Computed values

At the PBEsol+U level, a Ca-for-Ba substitution (CaBa) (8-fold site) in Ba6Ni5O15 (space group R32) (site fraction 1/6) shows a total spin magnetic moment of the cell of 2 Bohr magnetons and a largest local magnetic moment (spin contribution) of 1.679 Bohr magnetons.
At the r²SCAN level, a Mg-for-Cr substitution (MgCr) in InCrO2 (space group R-3m) (site fraction 1/7) (remark: doubtful: the moment doesn't fit the electron count, so bands are partly filled on this k-mesh) shows a total spin magnetic moment of the cell of 17.35 Bohr magnetons and a largest local magnetic moment (spin contribution) of 2.522 Bohr magnetons.
According to MS0, a neutral H interstitial in BaTiO3 (space group C2/m) (30-atom cell) has a total spin magnetic moment of the cell of 0.999 Bohr magnetons and a largest local magnetic moment (spin contribution) of 0.710 Bohr magnetons.
According to rVV10, a Pb-for-Bi substitution (PbBi) in BiTeO3I (space group P2_1/c) (site fraction 1/4) has a total spin magnetic moment of the cell of 1 Bohr magnetons and a largest local magnetic moment (spin contribution) of 0.249 Bohr magnetons.
At the r2SCAN+D3(BJ) level, a Bi-for-Se substitution (BiSe) (site 2 of 4) in SiSe2 (space group P2_1/c) (site fraction 1/16) shows a total spin magnetic moment of the cell of 1 Bohr magnetons and a largest local magnetic moment (spin contribution) of 0.323 Bohr magnetons.
At the r2SCAN+D3(BJ) level, an I-for-Te substitution (ITe) (site 2 of 6) in CsSiTe3 (space group Cc) (site fraction 1/24) shows a total spin magnetic moment of the cell of 1 Bohr magnetons and a largest local magnetic moment (spin contribution) of 0.237 Bohr magnetons.
At the r2SCAN+rVV10 level, N substituting for O (site 6 of 6) in CaLaFeSnO6 (space group Pc) (1 in 24) (remark: not the ground state) shows a total spin magnetic moment of the cell of 19 Bohr magnetons and a largest local magnetic moment (spin contribution) of 4.052 Bohr magnetons.
According to GGA-PBEsol, a Ti-for-Sc substitution (Ti_Sc) in ScVO4 (space group C2/c) (site fraction 1/4) has a total spin magnetic moment of the cell of 0.954 Bohr magnetons and a largest local magnetic moment (spin contribution) of 0.499 Bohr magnetons.
According to rSCAN, substitutional Fe (FeB) (6-fold site) in α-B (space group R-3m) (site fraction 1/48) has a total spin magnetic moment of the cell of 1 Bohr magnetons and a largest local magnetic moment (spin contribution) of 0.769 Bohr magnetons.
According to r2SCAN+rVV10, a Ga-for-Mo substitution (GaMo) in tetragonal BaMoO4 (doped with 25% gallium) has a total spin magnetic moment of the cell of 3 Bohr magnetons and a largest local magnetic moment (spin contribution) of 0.704 Bohr magnetons.
According to BLYP, Bi substituting for Se (site 1 of 4) in Mg3Cd3Se4Te2 (space group P3m1) (1 in 16) (remark: doubtful: the moment doesn't fit the electron count, so bands are partly filled on this k-mesh) has a total spin magnetic moment of the cell of 0.556 Bohr magnetons and a largest local magnetic moment (spin contribution) of 0.198 Bohr magnetons.
According to GGA-PBEsol, a Zr-for-vanadium substitution (Zr_V) (next to 3 F and 3 O) in V4O3F5 (space group Imm2) (site fraction 1/12) has a total spin magnetic moment of the cell of 26 Bohr magnetons and a largest local magnetic moment (spin contribution) of 2.055 Bohr magnetons.
According to vdW-DF, a Sn-for-Cr substitution (SnCr) (site 1 of 2) in CaCr2HfO6 (space group R3) (site fraction 1/8) has a total spin magnetic moment of the cell of 4 Bohr magnetons and a largest local magnetic moment (spin contribution) of 2.810 Bohr magnetons.
According to MN15-L, N substituting for C (site 4 of 8) in TiSi7C8 (space group P3m1) (12.5% N) has a total spin magnetic moment of the cell of 1 Bohr magnetons and a largest local magnetic moment (spin contribution) of 0.266 Bohr magnetons.
At the GGA-PBEsol level, a vanadium-for-Mo substitution in CaMoO4 (space group I4_1/amd) (site fraction 1/6) shows a total spin magnetic moment of the cell of 1 Bohr magnetons and a largest local magnetic moment (spin contribution) of 0.204 Bohr magnetons.
According to optB88-vdW, Y substituting for Ti in TiO2-II (space group Pbcn) (1 in 8) has a total spin magnetic moment of the cell of 0.985 Bohr magnetons and a largest local magnetic moment (spin contribution) of 0.198 Bohr magnetons.